Computed values

* clean silicon (100) surface with p(2×2) dimer buckling, band of the Si-Si stretch of Si bonded to three C and Si (mixed with the motion of the slab's own bonds; one mode per cell) at the reacting site after the step SiMe3Cl → SiMe3* + Cl*, 1.2 nm² surface cell: PBEsol (remark: the product may have lower forms) average length of the bonds undergoing the stretching vibration 2.360 angstrom
* β-Si3N4(0001) with 6.0 NH2 and 6.0 NH per nm², band of the antisymmetric N-H stretch of NH2 bonded to Hf (one mode per cell) at the reacting site after the step N-HfCl3* + NH3 → N-HfCl2(NH2)* + HCl (earlier: HfCl4 binds at N-H and loses Cl as HCl), 1.5 nm² cell: rev-vdW-DF2 (remark: the product may have lower forms) average length of the bonds undergoing the stretching vibration 1.026 angstrom